Computed values

Sn3Ge5Se7Te (space group Pm) | LDA | hole mass (harmonic mean over directions): 0.274 m_e | shear modulus (Hill average): 20.86 GPa | Young's modulus (Hill average): 52.67 GPa | Poisson's ratio (Hill average): 0.263
SnGe<sub>7</sub>SSe<sub>7</sub> (space group Pm), +1.5% strain along the [001] axis, no transverse cell relaxation | optB88-vdW | hole mass (harmonic mean over directions): 0.403 m_e